1. intermetallic WRh8 (I4/mmm, No. 139): MACE-MPA-0 (machine-learned potential) average volume per atom 14.4 Å^3/atom
2. CdSn3Te4 (cadmium tin telluride) (P4/mmm, No. 123): DFT-PBEsol average volume per atom 30.0 Å^3/atom
3. Cs4BeAs2 (cesium beryllium arsenide) (R-3m, No. 166): DFT-PBEsol average volume per atom 41.4 Å^3/atom
4. Ca4H2F2Br3Cl (Fmm2, No. 42): r2SCAN+D3(BJ) average volume per atom 18.9 Å^3/atom